Computed values

Task: estimate the r²SCAN+U result for the (011) surface of LiMnPO4 (Cmcm, orthorhombic) (Li termination above 4 O, P and 2 Mn).
Answer: moment within spheres of topmost atoms (Mn) 4.11 μB

Task: estimate the r²SCAN+rVV10 result for the (101) surface of PaCl4 (I41/amd, tetragonal) (Cl termination above Cl and 2 Cl).
Answer: moment within spheres of topmost atoms (Pa) 0.88 μB

Task: estimate the r²SCAN result for the (100) surface of AlTi2O5 (Cmcm, orthorhombic) (AlTi2O5 termination above AlTi2O5).
Answer: moment within spheres of topmost atoms (Ti) 0.33 μB

Task: estimate the r²SCAN result for the (110) surface of C15b CaMgNi4 (a half layer of Ni termination above CaMgNi2).
Answer: moment within spheres of topmost atoms (Ni) 0.52 μB

Q: What does r²SCAN give for the (001) surface of FeGaAl (Pmmm, orthorhombic) (a half layer of Al termination above FeGa)?
A: The moment within spheres of topmost atoms (Fe) is 2.28 μB.

Task: estimate the r²SCAN result for the (010) surface of CrThS3 (Pnma, orthorhombic) (a half layer of Cr termination above S).
Answer: moment within spheres of topmost atoms (Cr) 3.27 μB

Q: What does r²SCAN give for the (0001) surface of delafossite EuCuO2 (a half layer of Cu termination above O)?
A: The moment within spheres of topmost atoms (Eu) is 6.13 μB.

Q: What does r²SCAN give for the (103) surface of YbFe2Ge2 (I4/mmm) (ending in Fe over Ge)?
A: The moment within spheres of topmost atoms (Fe) is 2.72 μB.